CsZnPuCl<sub>6</sub> (P312, No. 149); r²SCAN+rVV10; nearest neighbours (Zn–Cl) 2.47 Å; nearest neighbours (Pu–Cl) 2.72 Å; nearest neighbours (Cs–Cl) 3.43 Å
RhPt<sub>9</sub>In<sub>2</sub> (P4/mmm, No. 123); r²SCAN; states at the Fermi level 0.89 per eV per atom
Co<sub>3</sub>PdSb<sub>12</sub> (R-3, No. 148); r²SCAN; electrons per atom (filled shells, Co 3d) 8.0; band centre from the Fermi level (filled shells, Co 3d) -2.21 eV; electrons per atom (filled shells, Pd 4d) 9.2; band centre from the Fermi level (filled shells, Pd 4d) -4.48 eV; electrons per atom (filled shells, Sb 5s) 1.7; band centre from the Fermi level (filled shells, Sb 5s) -9.79 eV
NiAgAu (P4/nmm, No. 129); r²SCAN; volume 15.1 Å³/atom